Compound & Space group & Case & Method & Remark & Result \\
\hline
organosilicate glass (SiCOH) with one methyl group to three Si (modelled as Si30C10O55H30) & - & one H2O molecule, at one cell's bottleneck, in a ring of 13 Si and 13 O atoms, centred 1.35 Å from the nearest atom of the undisturbed glass, closest contact H to O 1.80 Å & r2SCAN+rVV10 & the glass is a bond-switching model; one of the path's saddles is unconfirmed, so the barrier may be too low; a lower path may be missing & jump distance 2.5 Å; largest net host-atom displacement for the hop across the barrier 2.0 Å; single-hop migration barrier from the shallower site (coarser settings) 0.05 eV; diffusion barrier of that individual hop from its more stable site, with coarser settings 0.24 eV \\
clean (110) surface of tungsten & - & C atom (in C6H15O3Si; bonded to 2 H, O and C; C-O 1.43 Å, C-C 1.51 Å) of reacted Si(OEt)4 (split into C6H15O3Si (on W) and C2H5O (on W)), coverage 0.88 per nm² & r2SCAN on r2SCAN+rVV10 geometries & other products may be lower; the hole is probably overscreened in this small cell & QTAIM charge of C in the presence of the core hole, including the hole's charge -0.54 e; Bader electrons gained by the adsorbate upon core-hole creation (overestimates the charge transfer) 0.54 \\
a single Cu adatom on one layer of pseudomorphic Ru on Rh(111) & - & - & transition-state theory on PBEsol & not checked against measurements; the added element's arrangement is assumed; only a scale, as the barrier is under 3 kT & adatom hop rate per path along the easy diffusion direction at 250 °C 1.4e+11 s⁻¹; adatom hop rate per path along the easy diffusion direction at 400 °C 2.6e+11 s⁻¹ \\
Pb-doped SnO$_2$ (P42/mnm, 6.25% of Sn sites substituted, 1.7×10²¹ cm⁻³) & - & periodic array of neutral dopants, at the undoped r2SCAN lattice & r2SCAN meta-GGA & not checked against measurements & direction-averaged linear strain of the lattice at zero stress 0.308 %; c-axis lattice strain upon cell relaxation 0.363 %; lattice strain perpendicular to the c axis upon cell relaxation 0.281 %; solute lattice expansion coefficient (linear strain per solute number density) 1.79 Å3; calculated bandgap shift caused solely by the dopants' lattice strain -0.109 eV \\
YCoGe$_2$ & Cmcm & r2SCAN structure, axes c < a < b & HSE06 hybrid DFT & - & ballistic conductance per unit area across the (001) plane 0.704 ×10¹⁵ S/m²; ballistic conductance per unit area across the (100) plane 0.592 ×10¹⁵ S/m²; ballistic conductance per unit area across the (010) plane 0.292 ×10¹⁵ S/m²; ballistic conductance per unit area across the (110) plane 0.582 ×10¹⁵ S/m²; ballistic conductance per unit area across the (101) plane 0.647 ×10¹⁵ S/m²; ballistic conductance per unit area across the (011) plane 0.687 ×10¹⁵ S/m² \\
hydroxylated alpha-Al$_2$O$_3$ (0001) carrying 15.3 × 10¹⁴ bridging OH/cm² & - & band of the O-H stretch of hydrogen-bonded OH bonded to two Al (the higher in wavenumber of 2 such; one mode per cell) at the reacting site after the step O-H* + MoCl5 → O-MoCl4* + HCl, 1.4 nm² cell & r2SCAN+rVV10 & such values missed their lab check in r2SCAN+rVV10; the product may have lower forms; rough for a hydrogen-bonded group & anharmonic vibrational frequency in the Morse approximation 3428 1/cm \\
the second intermediate in the aqueous cleavage of the Si-N bond of Si(NH2)2F-NHSiH3 (a cluster model of silicon nitride) by OH⁻ with N(CH3)4⁺ & - & 3 further explicit waters, etchant at 1 mol/L, its parts already together, associative path; at this point: adduct & B3LYP-D4/C-PCM & - & Si–N(leaving group) distance 2.007 Å; length of the new Si-O bond 1.691 Å; ∠(new bond, bond to LG) 86 ° \\
CH$_3$C(O)CHCCH$_2$* on ScSi(010) (Sc/Si termination, cell with c < a < b) & - & - & optB88-vdW//rev-vdW-DF2 & the same calculation in rev-vdW-DF2 missed its lab check on binding energies; the program warned about an electronic state & G$_{ads}$ (harmonic), 10 Pa, 200 °C -2.36 eV; G$_{ads}$ (harmonic), 10 Pa, 300 °C -2.06 eV; G$_{ads}$ (harmonic), 10 Pa, 400 °C -1.76 eV \\
gas-phase dissociative ionization e⁻ + GeEt3 → GeEt2 + C2H5⁺ + 2 e⁻ & - & - & PBE0-D3(BJ)//ωB97X-D3(BJ) & not checked against measurements & minimum energy thermochemically required for the reaction at 0 K 10.12 eV \\
Gd-doped wurtzite AlN with Gd on 8.33% of cation sites & - & (0001) film at 0% biaxial strain, one quasi-random Al44Gd4N48 cell, uniform polarization reversal through the layered hexagonal structure & DFT-LDA & the same calculation in r2SCAN+rVV10 missed its lab check; real films switch at far lower fields & theoretical intrinsic coercivity from the steepest slope of the polarization-reversal path, forward 34.0 MV/cm; backward-switching intrinsic E$_c$, from the steepest gradient of the energy–polarization path 33.8 MV/cm \\
wurtzite GaN & P6$_3$mc & Sr substituting for Ga (SrGa) & HSE06 hybrid DFT & - & nearest-neighbour Sr–N distance, charge state +1 2.29 Å; displacement of Sr from the lattice site in charge state +1 0.15 Å; nearest-neighbour Sr–N distance, charge state 0 2.28 Å; displacement of Sr from the lattice site in charge state 0 0.20 Å; nearest-neighbour Sr–N distance, charge state -1 2.27 Å; displacement of Sr from the lattice site in charge state -1 0.03 Å \\
adlayer of Cp on Si-terminated tetragonal MoSi2(112) & - & 1.65 nm² cell & rev-vdW-DF2 & the surface itself rearranges; a forced packing, past saturation & electron work function at a surface coverage of 6.1 nm⁻² 4.05 eV; mean Bader charge per adsorbate at 6.1 per nm² -0.64 e \\